B substituting for Ge in plane 2 (site 2, 4 Ge neighbors) at the a-Ti$_{0.50}$Ge$_{0.50}$/Ge interface, sample 1 was studied in r2SCAN (VASP, relaxed), where its segregation energy with respect to a bulk site equals 0.215 eV, its shift in the Schottky barrier for electrons equals 0.211 eV and its dopant-induced volume change equals -17.2 Å³.
Within PET-MAD (a learned potential), the C atom moving along the interfacial Si(II)–O–Si(IV) linkage (across 26, 159° Si–O–Si angle) in Si(001)/SiO$_2$ with interface roughness is found to have a defect formation energy relative to the atom in c-Si of 3.98 eV, an energy change ΔE of the diffusion jump of 0.137 eV and a migration barrier of 0.137 eV.
a (10$\bar{1}$5) grain boundary in ruthenium with carbon occupying interstice 2, carbon replacing the host atom at the spacious site and sulfur replacing that at the compressed site was studied in r2SCAN (our DFT code, relaxing), where its segregation energy per point defect equals -1.06 eV, its GB excess volume equals 0.987 Å and its specific resistance γ$_R$ equals 0.8884 fΩ m².
Within BEEF-vdW (VASP, free layers: 2, layers: 4), oxygen on Re(0001) at +7% strain is found to have an adsorption energy ΔE_O at θ = 1/4 ML of -3.80 eV, an O adsorption energy (θ = 1/4 → 1/2 ML) of -3.62 eV, a work-function change Δφ at 1/4 monolayer of 0.09 eV and a vertical vibrational frequency of oxygen at a coverage of 1/4 monolayer of 468 cm^-1.
the selenium interstitial at site 1 (1 Ti, 4 Ge and 1 Si neighbours) in an amorphous Ti$_{0.62}$(Si,Ge)0.38 contact layer on Si$_{0.5}$Ge$_{0.5}$ (sample 1) was studied in r2SCAN (VASP, relaxed), where its segregation energy with respect to a bulk site equals -2.41 eV, its shift in the Schottky barrier for electrons equals -0.0447 eV and its dopant-induced volume change equals 6.24 Å³.
Within HSE06 (VASP, unrelaxed), Sb for Si in plane 5 (site 4, with 4 Si as neighbours) at a contact of amorphous Ti0.50Si0.50 on Si, sample 14 is found to have a segregation energy with respect to a bulk site of -0.522 eV and a shift in the Schottky barrier for electrons of -0.915 eV.
the O-doped Mo Σ3(111) GB (GB model 2, interstitial site 1) was studied in PET-MAD (a learned potential), where its segregation energy per point defect equals -2.46 eV, its grain boundary energy per unit area equals 1.01 J m-2 and its GB excess volume equals 0.321 Å.
Within BEEF-vdW (VASP), O-covered Ni(111) under a strain of +2% is found to have an adsorption energy ΔE_O at θ = 1/4 ML of -2.25 eV, an O adsorption energy (θ = 1/4 → 1/2 ML) of -1.34 eV, an O adsorption energy (θ = 1/2 → 1 ML) of 0.0145 eV, a work-function change Δφ at 1/4 monolayer of 0.78 eV and a vertical vibrational frequency of oxygen at a coverage of 1/4 monolayer of 463 cm^-1.
the insertion of Al(OH) into H3Ge-NHSiH3 was studied in CCSD(T) (PySCF, jul-cc-pV(D+d)Z), where its binding energy E$_b$ of the complex equals 31.80 kJ mol⁻¹, its activation barrier for insertion equals 45.57 kJ mol⁻¹ and its product energy relative to separated reactants equals -166.63 kJ mol⁻¹.
Within the mean of r2SCAN and BEEF-vdW, O adsorbed on monolayer Ni on Cu(111) under -2% strain is found to have an adsorption energy ΔE_O at θ = 1/4 ML of -2.53 eV, an O adsorption energy (θ = 1/4 → 1/2 ML) of -1.51 eV, an O adsorption energy (θ = 1/2 → 1 ML) of 0.0674 eV, a vertical vibrational frequency of oxygen at a coverage of 1/4 monolayer of 504 cm^-1 and an energy to exchange the top two layers with adsorbed oxygen of 0.33 eV atom⁻¹.
Within PET-MAD (a learned potential), the S-decorated Ru (11$\bar{2}$1) grain boundary (interstitial site 1 + loose substitutional site, 2× cell) is found to have a segregation energy per point defect of -0.213 eV, a grain boundary energy per unit area of 0.52 J m-2 and a GB excess volume of 0.597 Å.
Within DFT (r2SCAN), B for Si in plane 2 (site 1, with 2 Ge and 2 Si as neighbours) at a contact of amorphous Ti0.50(Si,Ge)0.50 on Si0.5Ge0.5, sample 18 is found to have a dopant-induced volume change of -9.89 Å³, a residual energy after dopant removal of 0.00027 eV and an absolute residual volume change after dopant removal of 0.17 Å³.
Within PET-MAD (a learned potential), O$_{ads}$ on Nb(110) covered with one monolayer of Al is found to have an adsorption energy ΔE_O at θ = 1/4 ML of -5.59 eV, an O adsorption energy (θ = 1/4 → 1/2 ML) of -5.57 eV, an O adsorption energy (θ = 1/2 → 1 ML) of -6.02 eV and a vertical vibrational frequency of oxygen at a coverage of 1/4 monolayer of 335 cm^-1.
Within PET-MAD (a learned potential), the Rh Σ27(115) grain boundary is found to have a grain boundary energy per unit area of 1.26 J m-2 and a GB excess volume of 0.324 Å.
an elementary silicon diffusion step along the O–Si⁴⁺–O linkage in model A of the Si(001)–SiO$_2$ boundary (around site 4, Si–O–Si = 126° and 162°) was studied in PET-MAD (a learned potential), where its energy change ΔE of the diffusion jump equals 0.0513 eV and its migration barrier equals 1.62 eV.
Within OrbMol (a learned potential, on PBE0 structures), the pathway for AlBr insertion into the H$_3$Si-SH bond is found to have a binding energy E$_b$ of the complex of 21.36 kJ mol⁻¹, an activation barrier for insertion of 84.95 kJ mol⁻¹ and a product energy relative to separated reactants of -116.88 kJ mol⁻¹.
Within r2SCAN (VASP, relaxed), the As-for-Si substitution in layer 2 of a-Ti$_{0.50}$Si$_{0.50}$/Si interface sample 17 (site 4, NN: 3 Ti + 3 Si) is found to have a segregation energy with respect to a bulk site of -0.683 eV, a shift in the Schottky barrier for electrons of -0.195 eV and a dopant-induced volume change of 3.34 Å³.
the Si⁰–Si²⁺–O diffusion pathway for boron in the +1 charge state at the interface between (001) silicon and SiO$_2$ (model A, entry 47: Si–Si = 2.36 Å, Si–O–Si = 147°) was studied in hybrid DFT (HSE06), where its defect formation energy relative to the atom in c-Si and an equally charged host equals 1.70 eV, its energy change ΔE of the diffusion jump equals -0.701 eV and its migration barrier equals 1.46 eV.
S hopping along Si⁰-Si²⁺-CH2(for O) at a Si(111)/SiO2 interface, model C (entry 45: Si-Si 2.42 Å, Si-O-Si 139°) was studied in PET-MAD (a learned potential), where its energy change ΔE of the diffusion jump equals 0.740 eV and its migration barrier equals 3.22 eV.
Within PET-MAD (a learned potential), a Σ13(510) CSL boundary in Cu whose atomic site of small local volume is vacant is found to have a segregation energy per point defect of -0.955 eV, a grain boundary energy per unit area of 1.04 J m-2 and a GB excess volume of 0.303 Å.
F hopping along Si³⁺-O-Si⁴⁺ at a Si(111)/SiO2 interface, model A (across 22: Si-O-Si 141°) at -2.4% strain with charge -1 was studied in PET-MAD (a learned potential), where its defect formation energy relative to the atom in c-Si and an equally charged host equals -1.58 eV and its migration barrier equals 2.72 eV.
Within PET-MAD (a learned potential), a Σ11(113) grain boundary in Mo with C in hole 3 is found to have a segregation energy per point defect of -1.19 eV, a grain boundary energy per unit area of 1.19 J m-2 and a GB excess volume of 0.405 Å.
Within a tunnelling model on HSE06 with spin–orbit coupling, Sb substituting for Si in plane 2 (site 1, 4 Si neighbors) at the a-Mo$_{0.33}$Si$_{0.67}$/Si interface, sample 4 is found to have a log base 10 of the area-specific contact resistance in Ω cm² of -9.05.
Sn for Si in plane 2 (site 4, with 1 Ti and 4 Si as neighbours) at a contact of amorphous Ti0.50Si0.50 on Si, sample 15 was studied in PET-MAD (a learned potential, unrelaxed), where its segregation energy with respect to a bulk site equals -0.227 eV.
Within PET-MAD (a learned potential), the Ge hop via O-Si⁴⁺-O (Si(001)/SiO$_2$ interface, model A, around site 4, ∠Si-O-Si 126°/162°, strain -7.0%) is found to have a defect formation energy relative to the atom in c-Si of 4.36 eV and an energy change ΔE of the diffusion jump of 0.492 eV.
Within HSE06 (our DFT code, unrelaxed), Al substituting for Si in plane 2 (site 1, 4 Si neighbors) at the a-Ti$_{0.50}$Si$_{0.50}$/Si interface, sample 14 is found to have a segregation energy with respect to a bulk site of -1.02 eV and a shift in the Schottky barrier for electrons of 0.250 eV.
Within the mean of r2SCAN and BEEF-vdW, oxygen on a monolayer of Rh on Ir on Rh(111) at -2.5% strain is found to have an adsorption energy ΔE_O at θ = 1/4 ML of -1.93 eV, an O adsorption energy (θ = 1/4 → 1/2 ML) of -1.40 eV, an O adsorption energy (θ = 1/2 → 1 ML) of -0.107 eV, a work-function change Δφ at 1/4 monolayer of 0.71 eV, a vertical vibrational frequency of oxygen at a coverage of 1/4 monolayer of 505 cm^-1 and an energy to exchange the top two layers with adsorbed oxygen of 0.20 eV atom⁻¹.
Within PET-MAD (a learned potential), a (10-11) grain boundary in Ru with C in hole 1 and its roomy atom taken out and its tight atom taken out, in a 2-fold cell is found to have a segregation energy per point defect of -0.389 eV and a GB excess volume of 0.848 Å.
Si hopping along Si¹⁺-C(for Si¹⁺)-O at a Si(110)/SiO2 interface, model D (entry 51: Si-Si 2.46 Å, Si-O-Si 149°) was studied in PET-MAD (a learned potential), where its defect formation energy relative to the atom in c-Si equals 0.729 eV and its energy change ΔE of the diffusion jump equals -2.70 eV.
Within PET-MAD (a learned potential), oxygen adsorbed on an Au bilayer on Nb(110) at a strain of +2% is found to have an adsorption energy ΔE_O at θ = 1/4 ML of -1.08 eV, an O adsorption energy (θ = 1/4 → 1/2 ML) of -0.684 eV, an O adsorption energy (θ = 1/2 → 1 ML) of 1.29 eV and a vertical vibrational frequency of oxygen at a coverage of 1/4 monolayer of 231 cm^-1.
Sb for Si in plane 1 (site 2, with 2 Ge and 2 Si as neighbours) at a contact of amorphous Ti0.50(Si,Ge)0.50 on Si0.5Ge0.5, sample 11 was studied in a tunnelling model on r2SCAN (VASP, unrelaxed), where its log base 10 of the area-specific contact resistance in Ω cm² equals -9.35.
the pathway for SiBr$_2$ insertion into the H$_3$Ge-NH$_2$ bond was studied in MP2 (Psi4), where its binding energy E$_b$ of the complex equals 108.12 kJ mol⁻¹, its activation barrier for insertion equals -24.05 kJ mol⁻¹ and its product energy relative to separated reactants equals -233.20 kJ mol⁻¹.